First-principles data

[PBE0-D3(BJ)//ωB97X-D3(BJ)] gaseous RhO⁺, triplet, cation of: rhodium monoxide (remark: the singlet is spin-contaminated, so the true gap is probably about twice this): electronic energy of the singlet relative to the triplet = 0.35 eV
[r²SCAN-D4//ωB97X-D3(BJ)] the gas-phase dissociative ionization e⁻ + Rh(MeCp)(cod) → Rh(cod) + MeCp⁺ + 2 e⁻, cod: 1,5-cyclooctadiene (remark: not checked against measurements; a ground state's spin is unsure): thermochemical threshold energy at 0 K = 11.68 eV
[HSE06 on r²SCAN+rVV10 geometries] rutile TiO2 codoped with 1 Al_Ti and 1 Ta_Ti per 8 f.u., most stable candidate in the search, (101) layer of P1 symmetry locked in plane to the RuO2 lattice (remark: not checked against measurements; for one orientation of the dopants): theoretical band gap = 3.62 eV
[r²SCAN-D4//ωB97X-D3(BJ)] gaseous Co(CO)3, name: tricarbonylcobalt (remark: not checked against measurements; the double hybrid and the other functionals disagree): vertical electron affinity = 1.64 eV, adiabatic electron affinity = 2.11 eV, anion vertical detachment energy = 2.43 eV
[rev-vdW-DF2//r²SCAN+rVV10] bare Cu(111) slab, tetrakis(dimethylamido)hafnium adsorbed on a full inhibitor layer of (dimethylamino)dimethyl(octyl)silane (bound by SiMe2(nOct)(NMe2) → SiC12H28N* + ½ H2; 1.3 per nm²), 1.48 nm² periodic slab model (remark: not checked against measurements): molecular adsorption energy (negative if bound) = -0.68 eV
[HISS] self-trapped-hole peroxide state (q = +2) in a-In-Ga-Zn-O with In:Ga:Zn = 2:3:1, average taken over sites lying at the VB edge E_V (remark: a learned potential made the glass; not checked against measurements, and a related check on crystals missed): transition level below conduction band (+2/0) = 2.32 eV, transition level above valence band (+2/0) = 1.32 eV
[DFT (r2SCAN)] InGaZnO4 (IGZO) (P2/m), complex of a native oxygen interstitial and a silicon-for-gallium substitution (O_i–Si_Ga), Ga and Zn arranged in rows, defect of C1 symmetry in the -1 charge state: mean distance from Si to 4 O neighbours (for the defect's Si) = 1.692 Å, bond length O-Si (the 2nd shortest at the defect) = 1.695 Å, net spin moment = 0 μB
[HSE06 on r²SCAN geometries] TaN (P-6m2), Ag migration by the vacancy mechanism, on N's site, paired with a vacancy of N (remark: not checked against measurements; an upper bound; a hybrid on so coarse a k-mesh is unreliable in a metal; activation energies built on it missed their lab check): migration barrier (within the (001) plane) = 4.06 eV
[r²SCAN-D4//ωB97X-D3(BJ)] the gas-phase oxidative addition IrCl(CO)2 + SiH2Cl2 → Ir(SiH2Cl)Cl2(CO)2 (remark: the same calculation in ωB97M-V missed its lab check on activation energies): activation enthalpy at 298 K (from separated reactants, singlet path) = -37.5 kJ/mol
[r²SCAN+rVV10] disordered RuO2 layer on Ru(0001), with 3.8 OH per nm² (a model of ruthenium's native oxide), reaction O-H* + RuO4 → O-RuO3(OH)*, 1.57 nm² cell (remark: this method missed its lab check on barriers; one patch of a glass that a learned potential made): transition-state energy (relative to the separated reactants) = -1.80 eV
[RPBE + transition-state theory with r²SCAN vibrations] intermetallic Al5W (P6322), 0.2 at.% Al-rich (remark: the same calculation in r2SCAN missed its lab check on diffusion in compounds; a lower path may exist): Arrhenius activation energy at 300 °C of the net-transport (not tracer) diffusivity of W (in the basal plane) = 4.66 eV, log10 of the net-transport (not tracer) diffusivity of W in cm²/s at 100 °C (in the basal plane) = -65.1, log10 of the net-transport (not tracer) diffusivity of W in cm²/s at 300 °C (in the basal plane) = -43.2, log10 of the net-transport (not tracer) diffusivity of W in cm²/s at 400 °C (in the basal plane) = -37.1
[HISS] V_O + SH complex near the a-Al2O3/a-InGaZnO4 interface, within non-crystalline Al2O3, 0.6 Å from interface no. 1 (remark: one site in one model; a lower structure may be missing; the passivant doesn't stay bonded at the defect; not checked against measurements): binding energy (positive if bound) relative to a free SH radical (charge +2 before and after) = -0.84 eV, binding energy (positive if bound) relative to a free SH radical (Fermi level at mid-gap of amorphous InGaZnO4) = 0.42 eV
[ωB97M-V/SMD//B3LYP-D4 with no outer waters] [CdCl3(OH)]²⁻ anion in water, tetrahedrally coordinated, S = 0 state: intrinsic atomic orbital charge on Cd = 1.44 e, mean intrinsic atomic orbital charge per Cl ligand = -0.86 e, intrinsic atomic orbital charge on the hydroxide ligand = -0.87 e, intrinsic atomic orbital charge on the most positive H = 0.363 e
[CCSD(T)//ωB97X-D3(BJ)] gas-phase ion-pair formation e⁻ + C6H5Br → C6H4Br⁺ (SMILES Brc1[c]cccc1) + H⁻ + e⁻, parent molecule: bromobenzene (remark: not checked against measurements): thermochemical threshold energy at 0 K = 12.70 eV
[PBE0-D3(BJ)//ωB97X-D3(BJ)] gaseous Ph, name: phenyl radical (remark: this method's mean absolute error is over its lab check's limit): adiabatic electron affinity = 0.92 eV
[PBEsol on r²SCAN geometries] amorphous SiO2 layer between (110)-oriented molybdenum electrodes with an additional 1.8 oxygen atoms per square nanometre, model's 4 Mo atoms bonded to eight Mo and one O in the electrode in a stack (remark: atoms' shifts narrowly missed their lab check; one small model of the interface; the stack has a lower, rebuilt form): mean initial-state Mo 3d binding-energy shift (relative to the mean line inside the electrode) = 0.00 eV, lowest initial-state Mo 3d binding-energy shift (relative to the mean line inside the electrode) = -0.07 eV, highest initial-state Mo 3d binding-energy shift (relative to the mean line inside the electrode) = 0.08 eV
[B3LYP-D4/C-PCM with 12 explicit outer waters] aqueous species Ru(H2NSO3)(H2O)5²⁺, octahedral, doublet, ligand bound by 1 amide N; ligand, in any protonation state: sulfamate: mean bond length from Ru to the ligand's amide N = 2.132 Å, mean bond length from Ru to water = 2.048 Å, number of hydrogen bonds donated to the outer waters = 10, number of hydrogen bonds accepted from the outer waters = 3
[HSE06+rVV10 on r²SCAN+rVV10 geometries] single Mg atom on freestanding 1H-MoTe2 monolayer with one Te vacancy in the top Te layer, deposited from above, final relaxed position, 62 atoms in the periodic sheet: highest filled level relative to the vacuum (on the atom's side) = -5.15 eV, lowest empty level relative to the vacuum (on the atom's side) = -3.82 eV
[LAK on r²SCAN geometries] amorphous InGaO_x (In/Ga = 3/1), O atom (bonded to 3 In; to 4 In without the defect; 2.87 Å from the defect) at interstitial H (charge -1; as a hydroxyl; nearest metals In at 2.6 Å, In at 2.7 Å, In at 2.8 Å, In at 2.9 Å and In at 3.1 Å) (remark: such values missed their lab check; a learned potential made the glass; it may ionize in a larger cell; metals trap two of the electrons, and in HSE06 such forms are almost never as stable as charge +1): quadrupole coupling C_Q of ¹⁷O = 4.39 MHz
[optB88-vdW//rev-vdW-DF2] niobium carbide (Nb4C3) (Pm-3m) (remark: not checked against measurements; has imaginary modes): harmonic enthalpy of formation at 298 K = -0.495 eV/atom
[ωB97M-V//ωB97X-D3(BJ)] gaseous Mn(MeCp)(CO)3, name: tricarbonyl(methylcyclopentadienyl)manganese (remark: not checked against measurements; the double hybrid and the other functionals disagree; a structure keeps a stray imaginary mode; the ion is at best metastable; a dipole-bound anion wouldn't show in this basis): adiabatic electron affinity = -0.16 eV
[one-shot HSE06 on r²SCAN+rVV10 orbitals and geometries] free-standing (101) slab of polar orthorhombic (Pca21) ZrO2 with 12 cation layers, polarization along c, 1 OH⁻ adsorbed on the positive surface and 1 H⁺ on the negative surface per 37 Å² cell (remark: not checked against measurements): surface energy (mean of both faces, relative to the crystal and free H2O at 0 K) = 1.16 J/m2, energy relative to the bulk monoclinic (P21/c) phase and free H2O at 0 K = 285.7 meV per cation, energy of the crystal that it was cut from relative to the bulk monoclinic (P21/c) phase = 62.4 meV per cation
[r²SCAN ΔSCF on r²SCAN+rVV10 geometries] Al2O3 (amorphous, 7.2 surface F per nm²), surface Al atom (bonded to 3 O and F; 1.7 Å below the adsorbate-free surface's top heavy atom) beside reacted InMe3 (split into C2H6In (on F) and CH3 (on Al)), adsorbate coverage of 0.90 per nm² (remark: its lab check passed, but had no case like this; one small patch, and a learned potential made the glass; the surface is metastable, as it has a lower form; its calibration, in a metal, may not carry over; other products may be lower): core-level Al 2p3/2 binding energy (from the vacuum level of the adsorbate-free surface, calibrated to one measured line) = 80.54 eV
[HSE06 (partly with r²SCAN force constants) + T-matrix and Boltzmann transport] wurtzite zinc oxide (P63mc), tantalum-for-zinc substitution (Ta_Zn), q = +3, n_def = 1 × 10²⁰ cm⁻³, no scattering by free carriers (remark: the same calculation in r2SCAN missed its lab check on dopants that give free carriers; the defect's scattering is probably a little low; the longest shear waves are probably too slow): mean phonon-defect scattering rate from the force-constant change alone (0.5 THz) = 0.43 ns⁻¹, mean phonon-defect scattering rate from the force-constant change alone (1 THz) = 4.7 ns⁻¹
[r²SCAN-D4/SMD//B3LYP-D4] aqueous cleavage of the Si-N bond of Si(OH)3-N(SiH3)2 (a cluster model of silicon nitride) by water (helped by NH4⁺), 3 extra explicit H2O, [etchant] = 1 M, associative pathway (remark: this method missed its lab check): Gibbs energy of the reactant complex relative to the separated reactants (25 °C) = 14.4 kJ/mol, Gibbs energy of the first transition state relative to the separated reactants (Si-O forms and H transfer, 25 °C) = 87.3 kJ/mol, Gibbs energy of the intermediate relative to the separated reactants (adduct, 25 °C) = 87.2 kJ/mol, Gibbs energy of the product complex relative to the separated reactants (25 °C) = -7.8 kJ/mol
[LAK on r²SCAN geometries] amorphous In-Ga-Zn-O (In:Ga:Zn = 4:2:3), H atom (of a hydroxyl; nearest O at 1.022 and 1.54 Å; its O has Ga at 1.95 Å (which has 3 O), Zn at 2.26 Å (4 O), In at 2.35 Å (5 O)) at interstitial H (charge -1; as a hydroxyl; nearest metals Zn at 2.3 Å, Ga at 2.3 Å, Zn at 2.6 Å, Zn at 2.7 Å and In at 2.7 Å) (remark: such values missed their lab check, which had only other elements; a learned potential made the glass; metals trap two of the electrons, and in HSE06 such forms are almost never as stable as charge +1): quadrupole coupling C_Q of ²H = 0.143 MHz, field-gradient asymmetry η = 0.04
[one-shot HSE06 on r²SCAN+rVV10 orbitals and geometries] a free-standing (-111) film of 5 cation layers cut from monoclinic (P21/c) HfO2, bare (remark: not checked against measurements; the k-mesh can miss a band edge): electron affinity (from the bulk band edge, mean of both faces) = 2.27 eV
[binary-encounter-Bethe (BEB) theory on Hartree-Fock orbitals with an ωB97M-V threshold] gaseous SbH2(SMe), name: dihydrido(methanethiolato)antimony (remark: not checked against measurements): total electron-impact ionization cross section at 10 eV = 0.312 Å², total electron-impact ionization cross section at 12 eV = 1.32 Å², total electron-impact ionization cross section at 15 eV = 3.17 Å², total electron-impact ionization cross section at 20 eV = 6.13 Å², total electron-impact ionization cross section at 30 eV = 9.85 Å², total electron-impact ionization cross section at 50 eV = 12.2 Å²
[harmonic transition-state theory on r²SCAN+rVV10//rev-vdW-DF2] fluorine-assisted abstraction CH3OH* + F* → CH3O* + HF* on Mo(110) precovered with 7.1 F per nm², periodic surface cell of 1.12 square nanometres (remark: the same calculation in rev-vdW-DF2 missed its lab check on clean surfaces' barriers; the layer rearranges into a higher form than its reference, and a lower one may exist; an adsorbed state may be short-lived): log10 of the backward rate constant in s⁻¹ (300 °C, per site at unit coverages) = 10.0
[CCSD(T)//ωB97X-D3(BJ)] reaction PF2Cl(g) → PF2(g) + Cl(g) (remark: not checked against measurements): bond dissociation energy at 0 K = 3.66 eV
[rev-vdW-DF2] ScI on Al/Sc-terminated Al3Sc(111): shortest bond from adsorbate Sc to surface Al = 2.73 Å, shortest bond from adsorbate Sc to surface Sc = 3.57 Å, shortest bond from adsorbate I to surface Sc = 3.07 Å, Sc-I bond length within the adsorbate = 2.78 Å
[HSE06 on r²SCAN+rVV10 geometries] free-standing (001) slab of monoclinic (P21/c) Hf0.5Zr0.5O2 with 4 cation layers, Hf/Zr/Hf/Zr plane sequence, bare faces (remark: not checked against measurements): surface energy (mean of both faces) = 1.51 J/m2, energy relative to the bulk monoclinic (P21/c) phase = 629.0 meV per cation, energy of the crystal that it was cut from relative to the bulk monoclinic (P21/c) phase = 0.1 meV per cation, magnitude of the difference between its faces' vacuum levels = 0.04 eV